InGaZnO₄ (amorphous, quench rate = 3 K/ps), O atom (bonded to 2 In, 1 Ga and 1 Zn; 3.86 Å from the defect) (the lower in coupling of 2 such) at interstitial H (charge +1; as a hydroxyl; nearest metals Ga at 2.3 Å, Ga at 2.4 Å, In at 2.6 Å, Ga at 3.0 Å and Ga at 3.0 Å)
functional: DFT-r2SCAN
remark: such values missed their lab check; a learned potential made the glass
¹⁷O quadrupole coupling C_Q (eQV_zz/h): -2.64 MHz
quadrupolar asymmetry parameter ηQ: 0.47